Computed values

Crystal & Symmetry & System & lab value & Theory & Remark & Energy of formation [eV/atom] \\
\hline
orthorhombic MnNiSeS & Pmm2 & periodic 1/1 multilayer & - & rev-vdW-DF2 & - & -0.46 \\
W4B3C3 & C2/m & 2 + 2 superlattice & - & r2SCAN meta-GGA & - & 0.29 \\
rhombohedral AgCO₃ & R3̄c & - & - & rSCAN & doubtful: it includes the strain energy of another functional's geometry & -0.94 \\
rhombohedral RbCs₂Cu₃P₂ & R3̄m & - & - & GGA-PBEsol & - & -0.27 \\
Nb2AgRuIr2Cu2 & Pmmm & 1 + 1 superlattice & - & DFT-LDA & doubtful: it includes the strain energy of another functional's geometry & -0.06 \\
RuB2 & Pmmn & - & - & TM & - & -0.31 \\
hexagonal MgB₂ & - & - & formation enthalpy = -13.3 kcal/mol, or -0.192 eV/atom (298 K) & r2SCAN meta-GGA & - & -0.19 \\
Al2Ga2Se3STe2 & Cm & 1 + 1 superlattice & - & GGA-PBEsol & - & -0.61 \\